First-principles data

Crystal  Symmetry  System  Functional  Remark  Only thermodynamically stable charge state [e]
ordered AlSb<sub>0.5</sub>As<sub>0.5</sub>  No. 115  Er<sub>Al</sub> center, ordered phase of the alloy  HSE  -  0.00
CuAu-ordered GaAlAs2  P-4m2  Ce on Al's site, an ordered alloy  HSE  not checked against measurements  0.00
GaAl3P4  P-43m  Er on Ga's site, an ordered alloy  DD-RSH-CAM  -  0.00
ordered Ga<sub>0.75</sub>Al<sub>0.25</sub>P  No. 215  As<sub>P</sub> center, ordered phase of the alloy  r²SCAN with HSE06 band edges  -  0.00